Simulation summary

beta-gallium oxide, Cd-for-Ga substitution (Cd(Ga)), in its lowest form at each charge; DD-r2SCAN (remark: not checked against measurements); relaxation volume (charge -1, Fermi level at the valence band top) 11.4 Å³; relaxation volume (charge -1, Fermi level at the conduction band bottom) 4.2 Å³; slope of the formation energy with tensile biaxial strain in the (001) plane (charge -1, Fermi level at the valence band top) -225 meV/%; slope of the formation energy with tensile strain under uniaxial stress along [100] (charge -1, Fermi level at the valence band top) -46 meV/%